{"compound": "W2AlC", "space_group": "Cm", "method": "SG4", "cell volume per atom [A^3/atom]": 13.0}